At the r2SCAN level, Br$_2$ClF$_6$K$_3$ [C2/m] shows a maximum phonon frequency at Γ (simulation cell) of 461.1 cm^-1 and a mixing enthalpy with respect to R-3m KClF$_2$ and R-3m KBrF$_2$ of 0.557 meV per atom. At the r2SCAN level, RbWF6 [R-3] (remark: doubtful: the cells may be in different spin or electronic states, so their differences needn't come from the stated change) shows a ΔE$_f$ of -2.9 eV atom⁻¹. In experiments on RbWF6 (phase not stated), the formation enthalpy is -2236 kJ/mol (single crystal). At the B1WC level, Cu$_2$LuO$_2$ScTe$_2$ [P4mm] shows a calculated min. direct gap of 2.089 eV. At the r2SCAN level, Hg3ZnSeTe3 [Pmm2] (+2.4% biaxial strain in the (001) plane, other dimensions held) shows a nearest-neighbor distance averaged over all atoms of 2.714 Å, a shortest bond length from Zn to its first coordination sphere of 2.679 Å and a maximum first-shell bond length around zinc of 2.727 Å. At the r2SCAN level, Cu$_5$Pd$_3$ [Cmmm] (uniaxial strain ∥ [001]: +0.8%) shows a strain energy of 0.173 meV per atom and a uniaxial stress (+ tensile, − compressive) of 0.512 GPa. According to GW (G0W0@r²SCAN), Al$_4$As$_4$SeZn [R3m] has a calculated E$_g$ of 2.3 eV. At the LDA level, Ca$_2$Pb$_3$SnTe$_6$ [C2] shows a harmonic mean of the directional hole effective masses of 0.110 mₑ and a mixing enthalpy with respect to Immm CaPb$_2$Te$_3$ and Immm CaSn$_2$Te$_3$ of 0.238 meV per atom. According to r2SCAN, magnesite (CMgO$_3$) (5 GPa) has a volumetric strain of -3.850 %. According to PBEsol, Mo$_2$NbO$_6$Ti [R3] (remark: doubtful) has a ΔE$_f$ of -2.2 eV atom⁻¹. At the HISS level, La$_2$MgNZn [P4/mmm] (3 GPa) (remark: without LO-TO splitting) shows an ω$_{max}$(Γ) of 559 cm^-1. At the LDA level, NbS2 [R-3m] (at 1 GPa) shows a volume per atom of 18 Å^3/atom. According to PET-MAD-S 1.6 (machine-learned potential), AlNbO$_4$ [I4$_1$md] has a lowest optical-branch frequency at the BZ center (negative for an imaginary mode) of 91.43 cm^-1. According to HSE06, La$_2$TiY [Pmmm] (at the lattice parameters of La$_2$YSc) (remark: doubtful) has an average electron speed at the Fermi level of 5.521 10⁵ m/s. At the N12 level, STeZn$_2$ [P3m1] (uniaxial strain ∥ [0001]: +3%) shows a volume per atom of 24 Å^3/atom. According to r2SCAN, N$_6$Nb$_2$TiZr$_3$ [C2/m] has a volume per atom of 11 Å^3/atom. According to AM05, AlInSi$_2$Sr$_2$Zn$_4$ [C2] has a D(E) averaged from about 0.4 eV below to about 0.4 eV above E$_F$ of 0.239 states/eV per atom.